With r²SCAN+rVV10 shifted to the HSE06 gap, we obtain for the calcium bismuth phosphide Ca₃BiP (Pmmn) a calculated absorption onset energy minus bandgap of 0.29 eV, a threshold energy for direct absorption of 10 per micrometer of 2.00 eV, an α at 589 nm (direct transitions only) of 17 per μm and an ideal solar conversion efficiency of a 0.5 micron thick PV cell without phonon-assisted absorption of 23.6 %.
With r²SCAN+rVV10 shifted to the HSE06 gap, we obtain for the thallium mercury tin iodide Tl₂HgSnI₄ (C2/m) a calculated absorption onset energy minus bandgap of 0.33 eV, a threshold energy for direct absorption of 10 per micrometer of 2.87 eV, an α at 589 nm (direct transitions only) of 0.92 per μm and an ideal solar conversion efficiency of a 0.5 micron thick PV cell without phonon-assisted absorption of 17.6 %.
With r²SCAN+U shifted to the HSE06 gap, we obtain for Ba4Sn3MoO12 (I4/mmm) a calculated absorption onset energy minus bandgap of 1.50 eV, a threshold energy for direct absorption of 10 per micrometer of 4.07 eV, an α at 589 nm (direct transitions only) of 0.038 per μm and an ideal solar conversion efficiency of a 0.5 micron thick PV cell without phonon-assisted absorption of 2.7 %.
With r²SCAN+rVV10 shifted to the HSE06 gap, we obtain for HgKPS₄ (P2₁/m) a calculated absorption onset energy minus bandgap of 0.15 eV, a threshold energy for direct absorption of 10 per micrometer of 3.44 eV, an α at 589 nm (direct transitions only) of 0.00 per μm and an ideal solar conversion efficiency of a 0.5 micron thick PV cell without phonon-assisted absorption of 9.6 %.